When LiLaGeSe4 (space group Ama2) is calculated with r2SCAN+rVV10, the theoretical density is 4.98 g/cm³, the formation energy with respect to competing phases is 1 meV atom⁻¹ and the cohesive energy per atom is 4.28 eV per atom.

When CsCu3O2 (space group P-3m1) is calculated with DD-r2SCANH with spin-orbit coupling, the computed band gap is 3.31 eV.

We ran r2SCAN+rVV10 on PbO (space group Ibam) and found that its incompressibility is 28 GPa. In experiments on PbO (phase not stated), the bulk modulus is 23.1 GPa.

When Rb6W2MoO12 (space group C2/m) is calculated with r2SCAN (remark: without LO-TO splitting), the highest Γ-point phonon frequency is 937 cm^-1.

We ran r2SCAN+rVV10 on SrTa2Cl12 (space group I-42d) and found that its volume is 27.4 Å3/atom.

When Zr3Al (space group Pm-3m) is calculated with r2SCAN, the magnetic moment is 0.00 μ_B/atom.

When Ga3AlO6 (space group R3) is calculated with r2SCAN, the conduction-band effective mass is 0.30 m₀.

When BiAl2S4 (space group P4/nnc) is calculated with r2SCAN+rVV10, the theoretical density is 3.87 g/cm³, the formation energy with respect to competing phases is -19 meV atom⁻¹ and the cohesive energy per atom is 4.22 eV per atom.

We ran r2SCAN+rVV10 on KBr2Cl (space group P2/m) and found that its volume is 34.7 Å3/atom.

When InOI (space group Cmcm) is calculated with r2SCAN, the conduction-band density of states effective mass is 0.26 m₀, the m*e along the lightest axis is 0.24 m₀, the largest principal value of the conduction-band effective mass tensor is 0.31 m₀, the interband spacing to the next-higher band at the electron band edge is 2.19 eV, the density of states effective mass of holes mdh is 2.54 m₀ and the mh* along the lightest direction is 0.39 m₀.

When InTe (space group P3m1) is calculated with r2SCAN+rVV10, the theoretical density is 5.80 g/cm³, the cohesive energy per atom is 2.89 eV per atom and the DOS at EF is 0.05 per eV per atom. Experiment gives InTe (I4/mcm) a density of 6.29 g/cm³ (298 K).

We ran r2SCAN+rVV10 on HgZn2Cl6 (space group C2) and found that its enthalpy of formation is -1.20 eV per atom.

When Zr4C2S3 (space group R3m) is calculated with r2SCAN, the theoretical density is 5.15 g/cm³, the formation energy with respect to competing phases is 127 meV atom⁻¹, the cohesive energy per atom is 6.63 eV per atom and the DOS at EF is 0.57 per eV per atom.

We ran r2SCAN+rVV10 on Mn2SnAs2 (space group P-3m1) and found that its volume is 21.6 Å3/atom.

When As2Te3O11 (space group P-1) is calculated with r2SCAN+D4, the lowest zone-centre optical mode frequency is 55 cm^-1, the highest Γ-point phonon frequency including LO–TO splitting is 894 cm^-1 and the smallest eigenvalue of the total (electronic + ionic) static dielectric tensor is 4.55.

When zinc-blende GaSb (space group F-43m) is calculated with r2SCAN with spin-orbit coupling, the energy separation between the valence-band maximum and the split-off band in r2SCAN is 0.703 eV, the valence-band-edge spin splitting calculated with r²SCAN is 0.000 meV, the r²SCAN spin-splitting energy ΔE at the CBM is 0.000 meV, the Rashba parameter at the conduction band minimum (r2SCAN) is 0.00 eV Å and the valley splitting Δv of the valence band edge at the r²SCAN level is 0.000 meV.

We ran PBEsol on BaTaO3 (space group Pm-3m) (wavelength: 633, thickness: 200) and found that its b* color value (+ yellow, − blue) is 62, its chroma C* is 65, its solar absorptance of a flat surface is 42 %, its visible light transmittance of a film 200 nm thick is 3 %, its spectral bandwidth of optical hyperbolicity is 0.00 eV and its reflectance contrast between polarisations at 633 nm is 0 points.

We ran r2SCAN+rVV10 on KTlCl2 (space group Fm-3m) and found that its volume is 26.8 Å3/atom.

When NbReSi (space group P-62m) is calculated with r2SCAN, from the optical spectrum, the Drude plasma frequency is 2.86 eV.

We ran Boltzmann equation in PET-MAD (on a structure that the potential relaxed and DFT didn't) on LaZnPO (space group R-3m) (temperature: 300) and found that its mean lattice thermal conductivity κL at room temperature (BTE, machine learning potential) is 8.30 W/(m K), its κL along the highest-κL direction (BTE, MLIP, 300 K) is 9.80 W/(m K), its lattice contribution to the thermal conductivity at room temperature, minimized over direction (Boltzmann equation, ML interatomic potential) is 5.30 W/(m K), its lattice thermal conductivity anisotropy ratio κ_max/κ_min at room temperature (BTE, machine-learned potential) is 1.85, its average lattice thermal conductivity without isotope scattering at room temperature from the Boltzmann transport equation with a machine-learned interatomic potential is 8.50 W/(m K) and its mean relative phonon linewidth at room temperature (BTE, machine-learning potential) is 2.3 %.

We ran phonons alone in PBEsol, at 300 K on ZrNbAlC (space group P-6m2) and found that its electron MFP at room temperature is 6.3 nm.

We ran r2SCAN on LiIrSn4 (space group I4/mcm) and found that its spectral bandwidth of optical hyperbolicity is 0.00 eV, its chroma C* is 1, its CIELAB lightness is 81, its CIELAB a* is 1, its b* color value (+ yellow, − blue) is 0.00 and its smallest eigenvalue of the plasma frequency tensor is 1.95 eV.

We ran r2SCAN, from the optical spectrum on Li3AlGe (space group R3m) and found that its Drude plasma frequency is 3.51 eV.

When Y5GeSi2 (space group Cmcm) is calculated with r2SCAN+rVV10, the enthalpy of formation is -0.85 eV per atom.